A Ga atom (with a share of the trapped electrons; neighbours O at 1.85, 1.90 and 1.92 Å; nearest metal Ga at 2.45 Å; 1.62 Å from the defect) at an O vacancy with one H 2.1 Å away (charge -1; as H on metal; the missing O was bonded to 3 Ga; the metals nearest to the vacant site are Ga at 1.5 Å, Ga at 1.6 Å, Ga at 2.1 Å, Ga at 3.2 Å and Zn at 3.3 Å) in amorphous Ga-Zn oxide (Ga:Zn = 5:1) was studied in LAK on r2SCAN geometries (remark: such values missed their lab check; a learned potential made the glass; metals trap two of the electrons), where its ⁷¹Ga C_Q equals -23.7 MHz and its EFG asymmetry parameter η equals 0.67. Within ωB97M-V/SMD//B3LYP-D4 with no outer waters, the aqueous conversion of [Bi(C2H3O2)2(H2O)5]⁺ (distorted dodecahedral, singlet, ligand bound by 3 carboxyl O) to [Bi(C2H3O2)2(H2O)3]⁺ (capped trigonal prismatic, singlet, ligand bound by 4 carboxyl O) (balanced by liquid water; ligand, in any protonation state: acetate) (remark: not checked against measurements) is found to have a standard Gibbs free energy change at 25 °C of -17.8 kJ/mol. The etch step (*N)2(*NH)SiH + HF(g) + HF(g) → (*N)2SiHF···*NH2 + HF(g) (HF adding across the Si-N back bond (to *NH), with a second HF as the proton's relay) on β-Si3N4(0001) with 6.0 Si-H and 6.0 NH per nm² (1.50 nm² cell) was studied in HSE06-D3(BJ)//r2SCAN+rVV10, where its calculated electronic band gap of the thin slab prior to the step, with surface states included equals 4.92 eV, its highest occupied level of the slab relative to the vacuum level before reaction equals -5.74 eV, its pre-reaction lowest unoccupied energy level of the slab with respect to vacuum equals -0.82 eV, its calculated band gap of the thin slab at the transition state, including surface states equals 4.98 eV, its calculated post-step slab gap (thin slab, incl. surface states, free of gaseous products) equals 4.98 eV and its E_HOMO of the reacted slab (E_vac = 0, any gas product removed) equals -6.05 eV. CHOH* on CH₂CHCH₂-precovered Ru(0001), 2.9 CH₂CHCH₂ nm⁻² (1.02 nm² cell) was studied in RPBE//rev-vdW-DF2 (remark: the same calculation in rev-vdW-DF2 missed its lab check on clean surfaces; an adsorbed state may be short-lived), where its formation energy (gas-phase references: CH₄, H₂O, H₂) equals 2.50 eV and its change in adsorbate binding energy from the clean surface (positive = weakened, negative = strengthened) equals 0.52 eV.